Calculated properties

## low-density a-InGaZnO4 (ρ = 5.53 g/cm³), Zn atom (bonded to 4 O; 3.24 Å from the defect) at an O vacancy holding one H (charge -1; as H on metal; the missing O was bonded to 3 In and 1 Ga; nearest metals Zn at 1.4 Å, In at 1.8 Å, In at 2.3 Å, Ga at 3.0 Å and Ga at 3.5 Å)
LAK on r2SCAN geometries results
remark: such values missed their lab check; a learned potential made the glass; metals trap two of the electrons, and in HSE06 such forms are almost never as stable as charge +1; includes a lasting rearrangement of the glass
QCC C_Q for Zn-67: -22.2 MHz

## a-InZnO (In:Zn = 1:3), Zn atom (bonded to 4 O at 1.97 to 2.04 Å), quenched sample no. 1, free of defects
r2SCAN results
remark: such values missed their lab check; a learned potential made the glass; the sign means little, as η is near 1
QCC C_Q for Zn-67: 13.8 MHz
electric field gradient asymmetry parameter: 0.94